DFT results

Within r2SCAN+U, cubic Ni31GeO32 (Pm-3m) is found to have an enthalpy of formation of -1.20 eV per atom.

Within r2SCAN+rVV10, KGa2AsS2 (P-4m2) is found to have an enthalpy of formation of -0.90 eV per atom.